DFT results

compound & symmetry & system & theory & remark & result \\
\hline
PbGeSe2Te & - & nanosheet, bilayer, parallel stacking, Se over Pb & r2SCAN+SOC & - & average DOS within approximately ±0.2 eV of the Fermi level 0.594 states/eV per atom \\
Ge4S3Se4Te & P3m1 & - & r2SCAN+D3(BJ) & - & cell volume per atom 22.2 Å3/atom \\
MoTe2 & - & nanosheet, 2L, parallel orientation, Te eclipsing Te & HSEsol & - & computed band-gap energy 1.54 eV \\
TiWAl4 & F-43m & - & EAM (force field) & - & Hill shear modulus 40.35 GPa; Hill Young's modulus E_H 109.1 GPa; second-order elastic constant C11 176.8 GPa; second-order elastic constant C12 95.82 GPa; second-order elastic constant C44 40.26 GPa; highest Gamma-point phonon wavenumber of the calculated cell 442.2 cm^-1 \\
PdCoSi2 & Pmc2_1 & - & PBE & - & cell volume per atom 13.3 Å3/atom \\
CsLaHfZrO6 & Amm2 & 2:2 superlattice & r2SCAN & - & m_h* (harmonic average over directions) 1.431 m0 \\
Pb2Sn2SeSTe2 & Pm & 1:1 superlattice & MACE-MPA-0 (machine-learned potential) & - & bulk modulus B 29 GPa \\
CdNiS2 & P3m1 & - & LDA & doubtful: it relaxed to a cell whose proportions differ from the given one's by over 8% & cell volume per atom 18.7 Å3/atom \\
HfZrN2 & C2/m & - & r2SCAN+rVV10 & doubtful: it includes the strain energy of another functional's geometry & formation energy per atom -2.07 eV per atom \\
InGaTe2 & - & nanosheet, 2L, parallel orientation, Te eclipsing Te & PBEsol+D3 & doubtful & E_vac − E_CBM 4.03 eV \\
LiGaSe2 & P-3m1 & - & PET-OMAD-S+D3(BJ) (machine-learned potential) & - & Hill shear modulus 24.78 GPa; Hill Young's modulus E_H 64.57 GPa; second-order elastic constant C11 113.5 GPa; second-order elastic constant C12 52.39 GPa; second-order elastic constant C13 26.56 GPa; second-order elastic constant C33 74.03 GPa \\
CaZrIr4 & Pmma & 2:2 superlattice & PET-OMAD-S (machine-learned potential) & - & cell volume per atom 17.0 Å3/atom \\